## cubic metallic rhodium (Fm$\bar{3}$m), triangular Rh island of 6 atoms on the (111) surface, unreconstructed, one layer high on the crystal's own sites, 6×6 cell, bounded by A steps (square microfacets)
GGA-PBEsol results
workfunction: 4.91 eV

## Ga at the Cu/TaN coincidence phase boundary, (111) plane of Cu against the Ta-terminated (0001) plane of WC-type TaN, most stable interstitial site, one solute atom per 0.66 nm², matched at 4:3 surface cells, rotated by 30°, TaN strained by -0.6% and -0.6%
r²SCAN results
remark: not checked against measurements; an idealized interface, with no sites tried inside the TaN
E$_{seg}$ relative to a substitutional site in bulk Cu (negative if bound): 0.63 eV

## bare Al(111), ordered monolayer of the phosphonic acid C11H23O3P (R-PO(OH)2 → RPO3H* + ½ H2, R = undec-10-enyl)
BEEF-vdW on rev-vdW-DF2 geometries results
remark: not checked against measurements; a thicker slab binds a little more weakly; a small difference, which magnifies errors
reaction energy ΔE$_r$ per molecule inserted into the monolayer (from 3.63 to 4.15 molecules/nm², negative if downhill): -2.8 eV
reaction energy ΔE$_r$ per molecule inserted into the monolayer (from 4.15 to 4.84 molecules/nm², negative if downhill): -1.6 eV

## zincblende SiGe, pair made of a B-for-Ge substitution and a P-for-Ge substitution, an ordered alloy, charge 0, Cs symmetry, local vibrational mode: the 6th highest of 10, mostly of atoms other than the defect's B and P, in a phonon gap
r²SCAN results
remark: its lab check passed, but had no case like this
harmonic frequency shift on substituting ³⁰Si for ²⁸Si at a neighboring site 2.10 Å from the defect B atom: -4.2 cm⁻¹

## fluorinated wurtzite ZnO(10-10), with 11.9 F per nm², ligand transfer F* + Ga(NMe2)3 → NMe2* + GaF(NMe2)2, which hands NMe2 to a top Zn atom (originally bonded to 4 F and 1 O), 1.34 nm² cell
RPBE//r2SCAN+rVV10 results
remark: not checked against measurements; its electronic state is in doubt; the surface is metastable, as it has a lower form
energy of the most stable bound state found, relative to the separated reactants: -0.61 eV
ΔE$_{rxn}$ from the most strongly bound state found to the separated products: 0.18 eV

## In-Ga-Zn oxide (amorphous, 2:1:3 metal atomic ratio), H atom (of a hydroxyl; nearest O at 1.039 and 1.48 Å; its O has Zn at 2.06 Å (which has 4 O), In at 2.08 Å (5 O), Zn at 2.26 Å (5 O)) at an O vacancy holding two H (charge +2; as one H on metal and a hydroxyl; the missing O was bonded to 3 In and 1 Zn; nearest metals In at 2.0 Å, Zn at 2.3 Å, In at 2.4 Å, In at 2.8 Å and Zn at 2.8 Å)
LAK on r2SCAN geometries results
remark: such values missed their lab check, which had only other elements; a learned potential made the glass
electric quadrupole coupling constant C_Q of the ²H nucleus: 0.114 MHz
asymmetry η$_Q$ of the quadrupole coupling tensor: 0.14

## AlN(10$\bar{1}$0) terminated by one NH$_2$ per top Al and one H per top N, after NH$_2$→Br substitution of 6.5 per nm², 0.93 nm² cell
HSE06//r2SCAN+rVV10 results
E$_{vac}$(modified) − E$_{vac}$(unmodified), each relative to the potential deep in the slab: 2.36 eV

## reaction Mo(C6H6)* → Mo(cyclo[CCHCHCHCHCH])* + H* on Si-terminated Mo3Si(110) precovered with 17.7 Si per nm², 1.35 nm² cell
RPBE//rev-vdW-DF2 results
remark: this method puts whole depositions too far uphill; the surface itself rearranges; the layer rearranges into a lower form than its reference; the search may have missed a lower arrangement of the layer
energy change of the surface reaction, each species adsorbed on its own: 0.09 eV

## In$_2$O$_3$ with an amorphous structure, In atom (neighbours O at 2.07, 2.10, 2.11, 2.22, 2.25 and 2.57 Å; nearest metal In at 3.05 Å), defect-free, quenched sample 6
r²SCAN results
remark: not checked against measurements; a learned potential made the glass
In 1s BE shift (initial state only) vs. mean In BE of the defect-free film: -0.05 eV

## reconstructed m-HfO$_2$(001) (initially bare) with 0.9 per nm² of O→2 F substitutions, recoil ejection of HfF from the surface, kick along the outward normal to the group HfF as a whole with ligands that it shared with its neighbours, which has 6 Hf-O and 1 F-Hf bonds to the surface and whose Hf lies 1.42 Å below the highest atom, 1.06 nm² cell at 0 K
r2SCAN molecular dynamics results
remark: not checked against measurements; it passes close to another atom; the threshold for a recoil of one of its atoms alone could be quite different
critical recoil energy for the Hf to be ejected as HfFO$_2$: 23.5 eV

## HfN (Fm-3m), free-standing 0.43 nm diameter [111] nanowire, 10 atoms per repeat, as Hf5N5
RPBE on rescaled r2SCAN geometries results
Fermi-level density of states D(E$_F$) after broadening (E$_F$ lying in the energy gap): 0.0041 states/(eV atom)

## dissociation of adsorbed SiCl$_4$ into adsorbed SiCl$_3$ and Cl on CO-precovered Co/Si-terminated CoSi(100) (3.4 CO/nm²), 1.17 nm² cell
optB88-vdW//rev-vdW-DF2 results
remark: the same calculation in rev-vdW-DF2 missed its lab check on clean surfaces' barriers; any barrier to entering the layer is left out; DFT didn't follow the whole path
apparent activation energy relative to the gas-phase reactant: -0.42 eV

## amorphous Ga-Zn-O with Ga:Zn = 1:1, O atom (bonded to 4 Zn at 1.92 to 2.03 Å), defect-free, quenched sample 3
r2SCAN with semicore states results
remark: such values missed their lab check; a learned potential made the glass
oxygen-17 quadrupolar coupling C_Q: -2.66 MHz

## gaseous HfCl3(NSi2H6), name: trichloro(disilylamido)hafnium
G0W0@ωB97X-D3(BJ)//ωB97X-D3(BJ) results
remark: not checked against measurements
binding energy of the occupied level numbered 1 from the HOMO, degenerate sets counted once: 10.7 eV
binding energy of the occupied level numbered 2 from the HOMO, degenerate sets counted once: 11.7 eV
binding energy of the occupied level numbered 3 from the HOMO, degenerate sets counted once: 12.1 eV
binding energy of the occupied level numbered 4 from the HOMO, degenerate sets counted once: 12.4 eV
binding energy of the occupied level numbered 5 from the HOMO, degenerate sets counted once: 12.7 eV
binding energy of the occupied level numbered 6 from the HOMO, degenerate sets counted once: 13.0 eV

## clean GaSb (110), reaction Zn(C2H5)2(g) → ZnC2H5* + C2H5* (dissociative adsorption; ZnC2H5 goes to the Sb atom and C2H5 to the Ga atom) at two bonded surface atoms (bare Ga and bare Sb), 1.58 nm² cell
transition-state theory on HSE06-D3(BJ)//r2SCAN+rVV10 results
remark: r2SCAN+rVV10 missed its lab check on barriers
log10 of the rate constant in s⁻¹ from the adsorbed state at 400 °C: 11.3
log10 of the rate constant in s⁻¹ from the adsorbed state at 550 °C: 11.4
log10 of the rate constant in s⁻¹ from the adsorbed state at 700 °C: 11.5

## HF-modified (5.5 nm⁻²) reconstructed a-SiO$_2$ surface with free OH, recoil ejection of OSiF2(OH) from the surface, kick along the outward normal to the group OSiF2(OH) as a whole, which has 1 O-Si bond to the surface and whose O lies 2.54 Å below the highest atom, 1.45 nm² cell at 0 K, one trajectory after a recoil of 14.4 eV
r2SCAN molecular dynamics results
remark: a learned potential made the glass
net potential-energy increase ΔE$_p$ after 134.36 fs: 8.86 eV
net potential-energy increase ΔE$_p$ after 166.43 fs: 9.54 eV
net potential-energy increase ΔE$_p$ after 203.07 fs: 9.88 eV